Calculated properties

r²SCAN+rVV10 predicts that Mo3Tc2 [R-3m] has a volume of 15.0 Å³ per atom. r2SCAN gives lithium titanium nitride (LiTi₂N₃) [#71] a volume of 9.3 Å³ per atom.